Computed values

formula; symmetry; system; method; result
Ru; P63/mmc; ordered alloy with Al on 1 of 16 Ru sites, neutral Ru15Al cell of symmetry P-6m2; DFT-PBEsol; "average lattice constant a (per host unit cell) 2.693 angstrom; mean c lattice constant per host cell 4.258 angstrom"
W; Im-3m; ordered alloy with Pd on 1 of 16 W sites, neutral W15Pd cell of symmetry Pm-3m; DFT-r2SCAN; average lattice constant a (per host unit cell) 3.165 angstrom
molybdenum; Im-3m, no. 229; periodically ordered alloy containing 1 As_Mo per 16 Mo lattice sites, neutral Mo15As cell of symmetry Pm-3m; RPBE; average lattice constant a (per host unit cell) 3.171 angstrom
indium monophosphide; F-43m, no. 216; periodically ordered alloy containing 1 Mn_In per 8 In lattice sites, neutral In7MnP8 cell of symmetry F-43m; DFT-PBEsol; average lattice constant a (per host unit cell) 5.812 angstrom